LuReNiAl (space group F-43m, no. 216) (under biaxial strain of +1.2% in the (001) plane) was studied in PBEsol, where its cell volume per atom equals 15.6 A^3/atom. Ta3Ir2Co6Al (space group Cm, no. 8) (at 12 GPa) was studied in PET-OMat-S (machine-learned potential), where its cell volume per atom equals 12.8 A^3/atom.